Computed values

reaction [Cu(H₂O)₄]⁺ + C₂H₂O₂S²⁻ ⇌ [Cu(C₂H₂O₂S)(H₂O)₂]⁻ + 2 H₂O in aqueous solution, ligand, in any protonation state: thioglycolate; ωB97M-V/SMD//B3LYP-D4 with 12 explicit outer waters (remark: this method missed its lab check; the method's mean absolute error on like measurements is 1.8 log units); log10 of the stability constant at 25 °C: 11.5; Δ_rG° at 25 °C: -65.5 kJ mol⁻¹
the aqueous equilibrium [Ni(H2O)6]²⁺ + C6H4N3⁻ ⇌ [Ni(C6H4N3)(H2O)5]⁺ + H2O, ligand, in any protonation state: benzotriazole; PBE0-D3(BJ)/SMD//B3LYP-D4 with no outer waters (remark: the same calculation in ωB97M-V/SMD missed its lab check; the method's mean absolute error on like measurements is 8.8 log units); log10 of the stability constant at 25 °C: 9.0
the aqueous equilibrium [Ru(H2O)6]²⁺ + C6H4N3⁻ ⇌ [Ru(C6H4N3)(H2O)5]⁺ + H2O, ligand, in any protonation state: benzotriazole; ωB97M-V/SMD//B3LYP-D4 with no outer waters (remark: this method missed its lab check; the method's mean absolute error on like measurements is 8.1 log units); log10 of the stability constant at 25 °C: 15.1; Δ_rG° at 25 °C: -86.4 kJ mol⁻¹
[Sn(H₂O)₅]²⁺ + C₆H₅N₃ = [Sn(C₆H₅N₃)(H₂O)₃]²⁺ + 2 H₂O (aqueous), ligand, in any protonation state: benzotriazole; PBE0-D3(BJ)/SMD//B3LYP-D4 with 12 explicit outer waters (remark: the same calculation in ωB97M-V/SMD missed its lab check; the method's mean absolute error on like measurements is 2.2 log units); log10 of the stability constant at 25 °C: -1.2
the aqueous equilibrium [CdCl(H2O)5]⁺ + Cl⁻ ⇌ [CdCl2(H2O)4] + H2O; DLPNO-CCSD(T)/CBS//B3LYP-D4 plus ωB97M-V/SMD solvation with no outer waters (remark: the same calculation in ωB97M-V/SMD missed its lab check; the method's mean absolute error on like measurements is 9.5 log units); log10 of the stability constant at 25 °C: 9.0
[Zn(H₂O)₆]²⁺ + C₂H₄NO₂⁻ = [Zn(C₂H₄NO₂)(H₂O)₄]⁺ + 2 H₂O (aqueous), ligand, in any protonation state: glycinate; ωB97M-V/SMD//B3LYP-D4 with 12 explicit outer waters (remark: this method missed its lab check; the method's mean absolute error on like measurements is 1.8 log units); log10 of the stability constant at 25 °C: 7.5; Δ_rG° at 25 °C: -42.7 kJ mol⁻¹
reaction of [Sr(H₂O)₉]²⁺ with NH₃ in water to give [Sr(NH₃)(H₂O)₈]²⁺ and H₂O; PBE0-D3(BJ)/SMD//B3LYP-D4 with 12 explicit outer waters (remark: the same calculation in ωB97M-V/SMD missed its lab check; the method's mean absolute error on like measurements is 2.2 log units); log10 of the stability constant at 25 °C: 2.1
aqueous equilibrium [Mn(H2O)6]²⁺ + C2H4O7P2⁴⁻ ⇌ [Mn(C2H4O7P2)(H2O)4]²⁻ + 2 H2O, ligand, in any protonation state: 1-hydroxyethane-1,1-diphosphonate; ωB97M-V/C-PCM//B3LYP-D4 with no outer waters (remark: the same calculation in ωB97M-V/SMD missed its lab check); log10 of the stability constant at 25 °C: 42.6
complex-formation step [Cu(HO₂)(H₂O)₄]⁺ + HO₂⁻ → [Cu(HO₂)₂(H₂O)₃] + H₂O in aqueous medium, ligand, in any protonation state: peroxide; PBE0-D3(BJ)/SMD//B3LYP-D4 with no outer waters (remark: the same calculation in ωB97M-V/SMD missed its lab check; the method's mean absolute error on like measurements is 8.8 log units); log10 of the stability constant at 25 °C: 12.2
aqueous equilibrium [Al(H2O)6]³⁺ + P2O7⁴⁻ ⇌ [Al(HP2O7)(OH)(H2O)3]⁻ + 2 H2O, ligand, in any protonation state: pyrophosphate; LC-ωPBE-D3(BJ)/SMD//B3LYP-D4 with no outer waters (remark: the same calculation in ωB97M-V/SMD missed its lab check; the method's mean absolute error on like measurements is 8.8 log units); log10 of the stability constant at 25 °C: 47.2
[Co(C₂H₈N₂)(H₂O)₄]²⁺ + C₂H₈N₂ = [Co(C₂H₈N₂)₂(H₂O)₂]²⁺ + 2 H₂O (aqueous), ligand, in any protonation state: ethylenediamine; r²SCAN-D4/SMD//B3LYP-D4 with no outer waters (remark: the same calculation in ωB97M-V/SMD missed its lab check; the method's mean absolute error on like measurements is 8.8 log units); log10 of the stability constant at 25 °C: 9.7
aqueous equilibrium [Zn(H2O)6]²⁺ + C10H12N2O8⁴⁻ ⇌ [Zn(C10H12N2O8)]²⁻ + 6 H2O, ligand, in any protonation state: ethylenediaminetetraacetate; r²SCAN-D4/SMD//B3LYP-D4 with no outer waters (remark: the same calculation in ωB97M-V/SMD missed its lab check; the method's mean absolute error on like measurements is 8.8 log units); log10 of the stability constant at 25 °C: 44.2